{"formula": "orthorhombic CsNa₂F₃(010) slab", "sg": "Immm", "case": "6.9 Å slab", "xc": "SOGGA", "calculated VBM–CBM gap [eV]": 4.64}
{"formula": "cubic Sr₇PbO₈", "sg": "Fm3̄m", "xc": "GW (G₀W₀@PBEsol)", "calculated VBM–CBM gap [eV]": 4.09}
{"formula": "orthorhombic PtAu₃(110) slab", "sg": "Pmmm", "case": "4.6 Å slab", "xc": "HSE06 hybrid DFT", "calculated VBM–CBM gap [eV]": 0.00}
{"formula": "EuCdSn", "sg": "P63mc", "case": "(10-10) surface, 4.2 Å film", "xc": "HSE06 hybrid DFT", "calculated VBM–CBM gap [eV]": 0.00}